Simulation summary

Task: estimate the N12 result for InAlSb2 (P3m1) (-2.25% biaxial strain in the (0001) plane).
Answer: volume per atom 30.5 Å³/atom

Q: What does r²SCAN give for monoclinic Pb4SSe2Te (P2/m)?
A: The enthalpy of formation is -0.61 eV atom⁻¹.